Crystal & System & Theory & Remark & Result \\
\hline
single Cu adatom on a freestanding 1T-HfS₂ monolayer & - & r²SCAN+rVV10 + spin-orbit coupling & a shallow level, mostly set by the cell's size; depends on the cell's size; such values missed their lab check & transition level above valence band (+1/0) 1.31 eV; transition level below conduction band (+1/0) 0.25 eV; transition level relative to the vacuum level (+1/0) -5.33 eV \\
OH/Rh(111), clean surface & molecular adsorption, coverage 1.01 nm⁻² & rev-vdW-DF2 & the same calculation in r2SCAN+rVV10 missed its lab check & adsorption energy (negative if bound) -3.12 eV \\
a-SiCN:H (39 at.% H, Si₃₆N₂₂C₂₈H₅₄) & one CO molecule, at the limiting constriction of one cell, ringed by 13 Si, 10 C and 3 N atoms, centre 1.81 Å from the nearest atom of the unperturbed matrix, nearest contact O–H at 2.27 Å & rev-vdW-DF2 on r²SCAN+rVV10 geometries & not checked against measurements; the glass is a bond-switching model; for the intact gas, which may also react with the glass & barrier to permeation (highest point of the easiest path through the glass, relative to the free gas) 0.52 eV; barrier to diffusion (highest point of the easiest path through the glass, relative to the lowest site) 0.81 eV \\
hydroxylated monoclinic HfO2(-111), with 2.3 terminal OH and 2.3 bridging OH per nm² & Si atom (in C8H11O2Si; bonded to 2 O and C, and to 2 O of the surface) of the adsorbed product of the step O-H* + SiPh(OMe)3 → O-SiPh(OMe)2* + MeOH, coverage 0.76 per nm² & r²SCAN on r²SCAN+rVV10 geometries & the product may have lower forms & Bader charge of Si (ground state) 3.12 e; Bader charge of Si (with the core hole, counting its charge) 2.89 e; adsorbate's gain of Bader electrons with the core hole (which overstates the charge transfer) 0.42 \\
gaseous TiO(OH)⁻ & triplet, anion of: hydroxooxotitanium & PBE0-D3(BJ)//ωB97X-D3(BJ) & the singlet is spin-contaminated, so the true gap may differ much; a ground state's spin is unsure & electronic energy of the singlet relative to the triplet 0.03 eV \\
transition state in the aqueous oxidation of the Ge-Sn bond of GeH3-SnH3 (a cluster model of GeSn) by H2O2 & 3 further explicit waters, etchant at 1 mol/L, one-step oxidation; at this point: Ge-O forms, Sn-O forms, Ge-Sn breaks and O-O breaks & ωB97M-V/SMD//B3LYP-D4 & - & Ge-Sn Wiberg bond order (bond to the leaving group) 0.76; intrinsic atomic orbital charge on the central Ge 0.21 e; intrinsic atomic orbital charge on the leaving Sn 0.68 e; Ge-O Wiberg bond order (forming bond) 0.21 \\
anatase TiO2 with 1 Be for Ti and 2 F for O in 8 formula units & lowest arrangement found, stress-free, space group P1 & r²SCAN+rVV10 & not checked against measurements & shortest lattice constant 3.742 Å; middle lattice constant 3.819 Å; longest lattice constant 9.453 Å; volume per formula unit 33.77 Å³; largest displacement from an ideal site 0.90 Å \\
CHNH on the Si-terminated PtSi(011) surface (axes b < a < c) & - & rev-vdW-DF2 & - & net Bader charge on the adsorbate -1.23 e; work function change on adsorption (one adsorbate per 1.58 nm²) -0.40 eV; highest harmonic wavenumber of the adsorbate 3439 cm-1 \\
InGaZnO₄ in the amorphous state & In atom (with a share of the trapped electrons; neighbours O at 2.13, 2.15, 2.24, 2.31 and 2.52 Å; nearest metal In at 2.87 Å; 5.05 Å from the defect) at interstitial H (charge -1; as a hydroxyl; nearest metals Ga at 2.4 Å, Ga at 2.4 Å, Zn at 2.6 Å, Zn at 3.1 Å and Zn at 3.1 Å) & DFT-r2SCAN & a learned potential made the glass; metals trap two of the electrons, and in HSE06 such forms are almost never as stable as charge +1; includes a lasting rearrangement of the glass & gain of s electrons in the atom's sphere (relative to the same atom without the defect) 0.09 \\
amorphous In-Zn mixed oxide with a molar In-to-Zn ratio of 1:1 & O atom (bonded to 3 In and 1 Zn; 2.79 Å from the defect) at an O vacancy holding one H (charge +1; as H on metal; the missing O was bonded to 3 In and 1 Zn; nearest metals Zn at 1.9 Å, In at 2.2 Å, In at 2.6 Å, In at 2.7 Å and Zn at 2.7 Å) & HSE06 on r²SCAN geometries & such values missed their lab check; a learned potential made the glass & quadrupole coupling C_Q of ¹⁷O 3.15 MHz \\
AuCu3-type LuGa₃ & (111) surface orientation, in-plane transport direction orthogonal to [10-1], no grain boundaries, purely diffuse surface scattering & r²SCAN + a Boltzmann size-effect model & not checked against measurements; its bulk resistivity comes from a calculation that missed its lab check & square-wire resistivity at 295 K (5 nm wide) 30.8 μΩ cm; square-wire resistivity at 295 K (10 nm wide) 21.4 μΩ cm; square-wire resistivity at 295 K (20 nm wide) 16.8 μΩ cm \\
B at the Mo Σ3 (112) symmetric tilt GB with [1-10] tilt axis (bcc) & Mo-site substitution, d = 1.4 Å from the GB plane, GB area per solute 0.73 nm² & DFT-r2SCAN & this method missed its lab check & segregation energy from an interstitial site in bulk Mo (negative if bound) -0.23 eV \\
splitting of CHNH* into CH* and NH* on the Al₃Ti(110) surface with aluminum as the outermost layer & - & harmonic transition-state theory on RPBE//rev-vdW-DF2 & - & log10 of the forward rate constant in s⁻¹ (200 °C) 7.2; log10 of the forward rate constant in s⁻¹ (300 °C) 8.3; log10 of the forward rate constant in s⁻¹ (400 °C) 9.0; log10 of the backward rate constant in s⁻¹ (300 °C, per site at unit coverages) -1.2 \\
Ir(CH₂CHCH₂)* → Ir(CH₂CHCH)* + H* on Al/Ir-terminated IrAl(110) & - & RPBE//rev-vdW-DF2 & this method puts whole depositions too far uphill & reaction energy (each species adsorbed separately) 0.09 eV \\
two-atom system of uncharged Ar and Ba in free space & μ < 0 if Ba is δ−, lowest-energy electronic solution found & scalar-relativistic r²SCAN & - & dipole moment (3.25 Å apart) -2.12 D; dipole moment (3.5 Å apart) -1.88 D; dipole moment (3.75 Å apart) -1.56 D; dipole moment (4 Å apart) -1.32 D \\
two-atom system of uncharged Mg and Ar in free space & lowest-lying state found, classical elastic scattering, repulsive part of the interaction, Mg initially at rest, vs. Ar lab kinetic energy & scalar-relativistic r²SCAN & not checked against measurements & nuclear stopping cross section (at 264 eV) 388 eV Å²; nuclear stopping cross section (at 793 eV) 584 eV Å²; nuclear stopping cross section (at 2644 eV) 878 eV Å²; nuclear stopping cross section (at 7931 eV) 1070 eV Å² \\
bare C54 TiSi₂(001) surface & reaction [C4H9S]* + HfCl4 → Cl* + [C4H9S]HfCl3 at a full inhibitor layer of butanethiol (bound by BuSH → C4H9S* + H*; 5.1 per nm²), supercell area 1.57 nm², p_gas = 10 Pa & transition-state theory on optB88-vdW//r²SCAN+rVV10 & not checked against measurements; a higher saddle may lie on the way; from a constrained structure, not a true saddle; other bonds change too; the slab has a lower form; with estimated vibrations & log10 of the net rate per site in s⁻¹, ignoring competing reactions (150 °C) -26.8; log10 of the net rate per site in s⁻¹, ignoring competing reactions (250 °C) -21.9; log10 of the net rate per site in s⁻¹, ignoring competing reactions (350 °C) -18.4 \\
perovskite cell of 4 SrTiO₃ units with 3 of its strontium atoms replaced by barium & lowest arrangement found, (001) film at -3% biaxial strain, space group P4mm, pseudocubic axes a ≤ b, single domain at 0 K and fixed strain & r²SCAN+rVV10 with PBEsol's Born charges and ε∞ & this method missed its lab check; for one orientation of the dopants; the cell is polar, so this may be a frozen ferroelectric's response; omits the quantum motion that keeps real SrTiO3 non-polar & permittivity between fields of ±1 MV/cm (normal to the film) 21.2; polarization induced by 1 MV/cm (normal to the film, in the stiffer sense) 1.76 μC/cm²; energy density stored at 1 MV/cm (normal to the film, in the stiffer sense) 0.87 J/cm³ \\
gaseous pentaethoxotantalum (Ta(OEt)5) & Ta atom (bonded to 5 O), isolated-molecule calculation & HSE06 ΔSCF on r²SCAN+rVV10 geometries & its lab check passed, but lacked some of these elements; less sure for a transition metal in a compound & core-level Ta 4f7/2 binding-energy shift (relative to Ta bonded to 5 Cl in gaseous TaCl5) -2.61 eV \\
(101) surface of α-cristobalite SiO₂ with 4.9 Q³ silanols/nm² & band of the bend of OH bonded to Hf and Si (mixed with the Si-O stretch of OH bonded to Si; motion of the slab's own bonds; one mode per cell) at the reacting site after the step O-H* + Hf(OMe)4 → O-Hf(OMe)3* + MeOH, 1.6 nm² supercell & r²SCAN+rVV10 & such values missed their lab check in r2SCAN+rVV10; the product may have lower forms & harmonic wavenumber 972 cm-1 \\
SH⁺ + Al(SH)₂ + 2e⁻ fragmentation channel of gas-phase Al(SH)₃ under electron impact & - & B2GP-PLYP-D3(BJ)//ωB97X-D3(BJ) & not checked against measurements & thermochemical threshold energy at 0 K 14.19 eV \\
the aqueous equilibrium [Ru(H2O)6]³⁺ + C4H4O4²⁻ ⇌ [Ru(C4H5O4)(OH)(H2O)4]⁺ + H2O & ligand, in any protonation state: succinate & PBE0-D3(BJ)/SMD//B3LYP-D4 with 12 explicit outer waters & the same calculation in ωB97M-V/SMD missed its lab check; the method's mean absolute error on like measurements is 2.2 log units & log10 of the binding constant at 25 °C 8.0 \\
gaseous tris(acetylacetonato)aluminium (Al(acac)3) & O atom (bonded to C and Al; one of 6 alike), isolated-molecule calculation & r²SCAN+rVV10 & - & bond length O-C 1.27 Å; bond length O-Al 1.88 Å \\
gaseous Bi(SiH3)3⁻ & doublet, anion of: tris(silyl)bismuth & ωB97X-D3(BJ) & - & zero-point energy 1.931 eV \\